First-principles data

| crystal | space group | lab value | method | total magnetic moment per atom [μB per atom] |
|---|---|---|---|---|
| rhombohedral Ra2CuAsF2 | R3m | - | PBEsol | 0.00 |
| tetragonal BiPO4 | I41/amd | - | r²SCAN+rVV10 | 0.00 |
| orthorhombic NaLi2PS4 | Pna21 | - | r2SCAN | 0.00 |
| RbAgZnSb4 | F222 | - | r²SCAN+rVV10 | 0.00 |
| cubic BeSO4 | P-43n | - | r²SCAN+rVV10 | 0.00 |
| rhombohedral LiMgHfH5 | R3m | - | r2SCAN | 0.00 |
| tetragonal Cs2OsONI5 | I4mm | - | r²SCAN+rVV10 | 0.00 |
| orthorhombic TaBeB | Imma | - | r2SCAN | 0.00 |
| hexagonal Zr6RuSb2 | P-6 | - | r2SCAN | 0.00 |
| monoclinic Y2Br3 | C2/m | - | r²SCAN+rVV10 | 0.00 |
| Pd2ICl3 | P1 | - | r²SCAN+rVV10 | 0.00 |
| trigonal ZrWMoO8 | P3m1 | - | r²SCAN+D4 | 0.00 |
| orthorhombic BaPbSnBi | Pmmm | - | r²SCAN+rVV10 | 0.00 |
| matlockite-type SrIF | - | - | rev-vdW-DF2 | 0.00 |
| hexagonal CsNaHfF6 | P63mc | - | r²SCAN+rVV10 | 0.00 |
| monoclinic KCuCO3 | P21/m | - | r²SCAN+rVV10 | 0.00 |
| AgRh(CO3)2 | R-3c | - | r²SCAN+D4 | 0.00 |
| tetragonal Cu3Te2 | P-421m | - | r2SCAN | 0.00 |
| calomel (HgCl) | - | - | HSE06+D3 | 0.00 |
| hexagonal CrI3 | P63/mcm | CrI3 (hexagonal): saturation moment per atom = 0.775 μB | r²SCAN+rVV10 | 0.00 |
| monoclinic CuTh2Te6 | P21/m | - | r²SCAN+rVV10 | 0.00 |
| hexagonal KGaSbH | P63mc | - | HSE06 | 0.00 |
| orthorhombic TlCl | Cmcm | - | r²SCAN+rVV10 | 0.00 |
| Ta2B3Se | P-3m1 | - | PBE | 0.00 |